Computed values

diamond cubic Si, Al-Ga pair (Al_Si–Ga_Si), most stable configuration of each charge state / DFT-r2SCAN / Ω_rel at q = 0 9.4 Å^3 / biaxial strain coefficient of the formation energy, (001) plane, tensile strain positive, charge state q = 0 -72 meV/% / dE_f/dε for uniaxial stress ∥ [110] (ε > 0 in tension, q = 0, min. over orientations) -80 meV/% / dE_f/dε for uniaxial stress ∥ [110] (ε > 0 in tension, q = 0, max. over orientations) 13 meV/%
α-quartz SiO2 (P3221), F on O's site next to interstitial H, in its lowest form at each charge / DD-r2SCAN (remark: the pair may not be bound; not checked against measurements) / relaxation volume of the defect with charge -2, electron chemical potential at the VBM 17.4 Å^3 / relaxation volume of the defect with charge -2, electron chemical potential at the CBM -24.0 Å^3 / linear strain dependence of the formation energy under in-plane biaxial tension on (001), defect charge -2, Fermi level pinned at the valence band edge -72 meV/% / strain derivative of the defect formation energy for uniaxial stress along [100] (tensile strain positive), charge state -2, E_F at the VBM, minimum over defect orientations -31 meV/% / maximum strain derivative of the defect formation energy over orientations, uniaxial tension along [100], charge state -2, Fermi level at the VBM -29 meV/%
Al3Ni2 (P-3m1), substitutional Ti impurity at the Ni site (Ti_Ni) / DFT-r2SCAN / ΔV_rel, 180-site supercell 13.6 Å^3 / shortest defect–Al distance 2.49 Å / off-center displacement of the Ti defect atom 0.09 Å / Q_Bader(Ti), defect atom 0.85 e
4H-SiC (P63mc), interstitial Ti (Ti_i), most stable configuration of each charge state / DFT-r2SCAN (remark: not checked against measurements) / relaxation volume of the defect with charge +2, electron chemical potential at the VBM 12.9 Å^3 / relaxation volume of the defect with charge +2, electron chemical potential at the CBM 13.6 Å^3 / linear strain dependence of the formation energy under in-plane biaxial tension on (001), defect charge +2, Fermi level pinned at the valence band edge -444 meV/% / dE_f/dε (uniaxial stress ∥ [100], tensile ε > 0, q = +2, E_F = E_VBM) -178 meV/%
monoclinic HfO2 (P21/c), Ti-F pair (Ti_Hf–F_i), most stable configuration of each charge state / DD-r2SCAN (remark: not checked against measurements) / relaxation volume of the defect with charge -2, electron chemical potential at the VBM 3.1 Å^3 / relaxation volume of the defect with charge -2, electron chemical potential at the CBM 0.6 Å^3
ordered Hf0.5Zr0.5O2 (Pc), interstitial Pd (Pd_i), chemically ordered alloy, most stable configuration on the diffusion path / DFT-PBEsol (remark: a rival form or path lies close; not checked against measurements) / relaxation volume of the defect with charge +2, electron chemical potential at the VBM 16.2 Å^3 / relaxation volume of the defect with charge +2, electron chemical potential at the CBM 20.7 Å^3
monoclinic Ga2O3, substitutional Nb impurity at the Ga site (Nb_Ga), most stable configuration of each charge state / DFT-HSE06 (remark: not checked against measurements) / relaxation volume of the defect with charge +2, electron chemical potential at the VBM 5.8 Å^3 / relaxation volume of the defect with charge +2, electron chemical potential at the CBM 20.6 Å^3 / linear strain dependence of the formation energy under in-plane biaxial tension on (001), defect charge +2, Fermi level pinned at the valence band edge -78 meV/% / dE_f/dε (uniaxial stress ∥ [100], tensile ε > 0, q = +2, E_F = E_VBM) 5 meV/%
m-ZrO2, substitutional Ru impurity at the Zr site (Ru_Zr), most stable configuration of each charge state / DD-r2SCAN (remark: not checked against measurements) / relaxation volume of the defect with charge +1, electron chemical potential at the VBM -2.8 Å^3 / relaxation volume of the defect with charge +1, electron chemical potential at the CBM -2.5 Å^3
L12 ScAl3, substitutional Rh impurity at the Al site (Rh_Al) / DFT-PBEsol (remark: not checked against measurements) / Ω_rel -3.1 Å^3 / minimum dE_f/dε over defect orientations for biaxial tensile strain in the (001) plane 2 meV/% / maximum dE_f/dε over defect orientations for biaxial tensile strain in the (001) plane 41 meV/% / strain sensitivity of the defect formation energy under [100] uniaxial tensile stress, signed minimum over orientations 1 meV/% / strain derivative of the defect formation energy for uniaxial stress along [100] (tensile strain positive), maximum over defect orientations 32 meV/%
alpha-Al2O3, substitutional N impurity at the O site (N_O), most stable configuration of each charge state / DFT-HSE06 (remark: not checked against measurements) / relaxation volume of the defect with charge -1, electron chemical potential at the VBM 3.2 Å^3 / relaxation volume of the defect with charge -1, electron chemical potential at the CBM -5.0 Å^3 / linear strain dependence of the formation energy under in-plane biaxial tension on (001), defect charge -1, Fermi level pinned at the valence band edge -170 meV/% / strain derivative of the defect formation energy for uniaxial stress along [100] (tensile strain positive), charge state -1, E_F at the VBM, minimum over defect orientations -65 meV/% / maximum strain derivative of the defect formation energy over orientations, uniaxial tension along [100], charge state -1, Fermi level at the VBM -49 meV/%
hexagonal La2O3 (P-3m1), Ge-vacancy pair (Ge_La–V_O), most stable configuration of each charge state / DFT-HSE06 (remark: an unsure charge correction; not checked against measurements) / relaxation volume of the defect with charge +3, electron chemical potential at the VBM 4.2 Å^3 / relaxation volume of the defect with charge +3, electron chemical potential at the CBM 6.7 Å^3
HfSiO4 (I41/amd), vacancy of Si, in its lowest form at each charge / DFT-r2SCAN (remark: a doubtful state; not checked against measurements) / relaxation volume of the defect with charge -4, electron chemical potential at the VBM 6.7 Å^3 / relaxation volume of the defect with charge -4, electron chemical potential at the CBM -9.2 Å^3 / linear strain dependence of the formation energy under in-plane biaxial tension on (001), defect charge -4, Fermi level pinned at the valence band edge -1 meV/% / strain derivative of the defect formation energy for uniaxial stress along [100] (tensile strain positive), charge state -4, E_F at the VBM, minimum over defect orientations -6 meV/% / maximum strain derivative of the defect formation energy over orientations, uniaxial tension along [100], charge state -4, Fermi level at the VBM 5 meV/%